DFT results

According to r²SCAN, Eu4Re6O19 (I23, cubic) has a closest Re–O contact distance of 1.95 angstrom and a closest Eu–O contact distance of 2.36 angstrom.
At the r²SCAN level, BaCoC (Pnma, orthorhombic) shows a closest Co–C contact distance of 1.83 angstrom and a closest Ba–C contact distance of 2.89 angstrom.
According to r²SCAN, Zr5Zn3 (Cmmm, orthorhombic) has a closest Zr–Zn contact distance of 2.86 angstrom and a distance between nearest zirconium atoms of 2.96 angstrom.
At the r²SCAN level, K2HgSnO4 (C2, monoclinic) shows a closest Sn–O contact distance of 1.94 angstrom, a closest Hg–O contact distance of 2.08 angstrom and a closest K–O contact distance of 2.61 angstrom.
At the r²SCAN level, AgCuZrSe3 (Cmcm) shows a closest Cu–Se contact distance of 2.40 angstrom, a closest Zr–Se contact distance of 2.69 angstrom and a closest Ag–Se contact distance of 2.94 angstrom.
At the r²SCAN+rVV10 level, RbCu2IBr2 (P21/m, monoclinic) shows a closest Cu–Br contact distance of 2.48 angstrom, a closest Cu–I contact distance of 2.64 angstrom and a closest Rb–Br contact distance of 3.41 angstrom.
At the r²SCAN+rVV10 level, FrLiZnTe2 (I-4m2, tetragonal) shows a closest Li–Te contact distance of 2.73 angstrom, a closest Zn–Te contact distance of 2.73 angstrom and a closest Fr–Te contact distance of 3.96 angstrom.
At the r²SCAN level, BaPt3In4 (P4/mmm) shows a distance between nearest platinum atoms of 2.72 angstrom, a closest Pt–In contact distance of 2.76 angstrom and a closest Ba–Pt contact distance of 3.50 angstrom.
According to r²SCAN+U, GdVF6 (Fm-3m) has a closest V–F contact distance of 1.94 angstrom and a closest Gd–F contact distance of 2.22 angstrom.
At the r²SCAN level, Rb4CuGe2O7 (P-1, triclinic) shows a closest Ge–O contact distance of 1.71 angstrom, a closest Cu–O contact distance of 1.97 angstrom and a closest Rb–O contact distance of 2.79 angstrom.
According to r²SCAN, Ho6NpO12 (R-3, rhombohedral) has a closest Np–O contact distance of 2.07 angstrom and a closest Ho–O contact distance of 2.20 angstrom.
At the r²SCAN level, Co3(N2H4)2(N3)6 (P21/c, monoclinic) shows a closest N–H contact distance of 1.02 angstrom, a distance between nearest nitrogen atoms of 1.15 angstrom and a closest Co–N contact distance of 2.07 angstrom.
At the r²SCAN level, Ba5Au3 (C2/m, monoclinic) shows a closest Ba–Au contact distance of 3.25 angstrom.
According to r²SCAN+rVV10, C12H16Cl2CuN8 (C2/c, monoclinic) has a closest N–H contact distance of 1.02 angstrom, a closest C–H contact distance of 1.07 angstrom, a closest C–N contact distance of 1.33 angstrom, a closest Cu–N contact distance of 1.98 angstrom and a closest H–Cl contact distance of 2.25 angstrom.
At the r²SCAN+U level, KHgUBr6 (P-31c) shows a closest U–Br contact distance of 2.71 angstrom, a closest K–Br contact distance of 3.36 angstrom and a closest Hg–Br contact distance of 3.51 angstrom.
According to r²SCAN, V4Mn2Ga3C3 (C2/c, monoclinic) has a closest V–C contact distance of 1.99 angstrom, a closest Mn–C contact distance of 2.05 angstrom and a closest Mn–Ga contact distance of 2.64 angstrom.
At the r²SCAN level, HfFeRuSi (F-43m, cubic) shows a closest Fe–Si contact distance of 2.61 angstrom, a closest Hf–Fe contact distance of 2.61 angstrom and a closest Hf–Ru contact distance of 2.61 angstrom.
According to r²SCAN+rVV10, Sc2SnSe4 (C2/m, monoclinic) has a closest Sc–Se contact distance of 2.65 angstrom and a closest Sn–Se contact distance of 2.97 angstrom.
At the r²SCAN+rVV10 level, KHg2AlSe4 (I222, orthorhombic) shows a closest Al–Se contact distance of 2.40 angstrom, a closest Hg–Se contact distance of 2.49 angstrom and a closest K–Se contact distance of 3.48 angstrom.
At the r²SCAN level, CeCm4N5 (R-3m, rhombohedral) shows a minimum Cm–N interatomic distance of 2.50 angstrom and a closest Ce–N contact distance of 2.51 angstrom.
At the r²SCAN+rVV10 level, Y6PtI10 (P-1, triclinic) shows a closest Y–Pt contact distance of 2.71 angstrom and a closest Y–I contact distance of 3.02 angstrom.
At the r²SCAN level, Ti3RuIr2 (P4/mmm, tetragonal) shows a closest Ti–Ru contact distance of 2.63 angstrom and a closest Ti–Ir contact distance of 2.67 angstrom.
According to r²SCAN+rVV10, La3SbS2 (Immm, orthorhombic) has a closest La–S contact distance of 2.95 angstrom and a closest La–Sb contact distance of 3.07 angstrom.
At the r²SCAN level, La5ZnGe3 (P63/mcm, hexagonal) shows a closest La–Ge contact distance of 3.12 angstrom, a closest La–Zn contact distance of 3.14 angstrom and a distance between nearest lanthanum atoms of 3.34 angstrom.